Simulation summary

formula, space group, method, density of states within about 0.4 eV of the Fermi level [states/eV per atom]
In6P2As3Sb, P3m1, LDA, 0.497